wurtzite GaN [P63mc], Au on Ga's site, in its lowest form at each charge by HSE (remark: not checked against measurements) → lowest of the three principal elastic dipole components, charge +1, Fermi level pinned to the VBM (positive = lattice dilation) 8.8 eV, intermediate principal double-force moment of the defect (elastic dipole, positive = expansive), charge +1, Fermi level at the top of the valence band 10.3 eV, P1 in the +1 charge state for EF = Ev (elastic dipole principal values ordered P1 ≥ P2 ≥ P3, positive for dilatation of the crystal) 10.3 eV
Y substitutional at the Se site of freestanding single-layer 2H-MoSe2 by HSE (remark: a lower bound, as the guest's own compounds aren't counted; not checked against measurements) → uncharged-defect formation energy (Mo-rich, μ_Y from bulk hcp Y) 0.14 eV, uncharged-defect formation energy (Se-rich, μ_Y from bulk hcp Y) 1.29 eV
clean Ge(001) 2×1, reaction As (second layer) + Ge (top layer) → As (top layer) + Ge (second layer) (direct exchange between the top two layers; the two bonded atoms swap places directly, with no adatom or vacancy to help), A = 2.56 nm² per surface cell by RPBE//r2SCAN+rVV10 (remark: not checked against measurements) → forward reaction barrier, Ea,fwd 1.02 eV, reverse barrier 1.45 eV
bare C54-TiSi2(001), etch step HF(g) → F (on 1 Ti) + H (on 1 Si) (HF breaking its H-F bond), surface area of 1.57 nm² per cell by rev-vdW-DF2//r2SCAN+rVV10 (remark: not checked against measurements; the surface is metastable, as it has a lower form) → ΔE_ads before reaction (negative if bound) -0.63 eV, reaction energy from the separated reactants to the product -2.04 eV
AlSb, Ru_i by HSE (remark: a lower state may be missing; this method missed its lab check) → maximum stable charge state 1 e
unsupported 6-cation-layer (001) slab cleaved from ferroelectric o-HfO2 (Pca21), c-axis polarization, 1×2 cell (52 Å²) containing 1 O vacancy and 2 Sc in place of Hf, the dopants in the outermost cation plane on the P− side, with 2 OH⁻ adsorbed on P+ and 2 H⁺ on P− by one-shot HSE06 on r2SCAN+rVV10 orbitals and geometries (remark: the same calculation in r2SCAN+rVV10 missed its lab check) → segregation energy from the film's middle (negative if favorable) -0.266 eV per Sc
interstitial F in amorphous In-Ga oxide (In:Ga = 1:5), at a site where it rests at charge -1 as a fluoride ion, with F bonded to In at 2.15 Å, In at 2.30 Å, Fermi level at the conduction band minimum, against ½F2 by HISS (remark: a learned potential made the glass; not checked against measurements; one site in one model) → formation energy in charge state -1 -3.58 eV
amorphous InGaZnO4 (cooled at 270 K/ps), Ga atom (bonded to 5 O at 1.90 to 2.02 Å), defect-free, quenched sample 6 by HSE06 on r2SCAN geometries (remark: such values missed their lab check; a learned potential made the glass) → ⁷¹Ga quadrupolar coupling constant C_Q 19.0 MHz
gas-phase ion-pair dissociation e⁻ + RuH2Cl → RuH2⁺ (rearranged) + Cl⁻ + e⁻ by ωB97M-V//ωB97X-D3(BJ) (remark: not checked against measurements; a species has a lower, rearranged form) → thermodynamic energy threshold E_thr at 0 K 7.13 eV
joint attack of HF and H3O⁺ in water that cleaves the Si–O bond of Si(OH)3-OGe(OH)3 (a molecular model of SiGe oxide), 3 more waters included explicitly, 1 mol dm⁻³ etchant with its components already associated, proceeds associatively by ωB97M-V/SMD//B3LYP-D4 (remark: this method missed its lab check) → free energy of activation ΔG_act (25 °C, max. rise from reactants or any prior minimum) 56.8 kJ/mol, log10 of the per-bond transition state theory rate in s⁻¹ at 25 °C with 1 M preformed etchant complex 2.8
a-Si3N4 with an areal density of 4.3 per nm² for NH2 and 4.3 per nm² for NH, reaction NH2* + Si(OH)(OtBu)3 → C12H27O4Si* + NH3 (Si(OH)(OtBu)3 = tris(tert-butoxy)(hydroxy)silane), A = 1.16 nm² per cell by optB88-vdW//r2SCAN+rVV10 (remark: not checked against measurements; its edge-sharing tetrahedra may be unusually reactive; one patch of a glass that a learned potential made; the gaseous product is hardly bound there; the slab has a lower form) → adsorbed-product state energy with respect to the isolated reactants -1.81 eV
Sb–W pair (neutral atoms, isolated), lowest electronic state found, relative to the separated-atom limit by scalar-relativistic PBE0 (remark: not checked against measurements; lacks spin-orbit coupling, which matters here) → interatomic potential energy U(r) at r = 1.8 Å 7.933 eV, interatomic potential energy U(r) at r = 2 Å 1.050 eV, interatomic potential energy U(r) at r = 2.2 Å -1.702 eV, interatomic potential energy U(r) at r = 2.4 Å -2.518 eV
Ga2O3 with an amorphous structure, Ga atom (bonded to 5 O; 2.41 Å from the defect) at interstitial H (charge -1; as a hydroxyl; nearest metals Ga at 2.4 Å, Ga at 2.4 Å, Ga at 2.8 Å, Ga at 3.0 Å and Ga at 3.3 Å) by r²SCAN (remark: not checked against measurements; a learned potential made the glass; metals trap two of the electrons, and in HSE06 such forms are almost never as stable as charge +1; includes a lasting rearrangement of the glass; without the cell's charged background, about 0.2 eV higher per unit of positive charge; with the core hole its sign may differ) → Ga 1s binding energy shift in the initial-state approximation, relative to the Ga mean in the pristine film 0.05 eV, initial-state ΔBE(Ga 1s) vs. the same atom without the defect -0.21 eV
amorphous In-Ga-Zn oxide (In:Ga:Zn = 2:1:1), O atom (bonded to 1 In, 1 Ga and 2 Zn; 2.73 Å from the defect) at an O vacancy holding two H (charge 0; as two H on metals; the missing O was bonded to 2 In and 2 Zn; nearest metals Zn at 2.0 Å, In at 2.1 Å, In at 2.2 Å, Zn at 2.5 Å and Zn at 3.4 Å) by HSE06 on r2SCAN geometries (remark: such values missed their lab check; a learned potential made the glass) → C_Q(¹⁷O) 1.90 MHz
the gas-phase ligand exchange SiCl(CH3)3 + Al(CH3)3 → Si(CH3)4 + Al(CH3)2Cl by ωB97X-D3(BJ) → reacting Si-Cl bond length in reactant 1 2.08 Å, Si-Cl Mayer BO (reacting bond, reactant 1) 1.09, Hirshfeld charge q_Si in reactant 1 0.39 e, r(Al-C) for the reacting bond of reactant 2 1.96 Å, MBO of the reacting Al–C bond in reactant 2 1.05, Hirshfeld charge on Al in the second reactant 0.59 e
gaseous Ti(OMe)2⁻, doublet, anion of: dimethoxotitanium by B2GP-PLYP-D3(BJ)//ωB97X-D3(BJ) (remark: spin-contaminated) → relative electronic energy of the quartet state (doublet = 0) 0.69 eV